Simulation summary

clean Si(001)-2×1, band of the rock of GeH3 bonded to Si (mixed with the motion of the slab's own bonds; 2 modes per cell) at the reacting site after the step GeH4(g) → GeH3* + H* (at the two atoms of one dimer (bare Si and bare Sn)), 2.4 nm² cell | PBEsol (remark: the product may have lower forms) | mean harmonic wavenumber weighted by IR intensity: 453 cm-1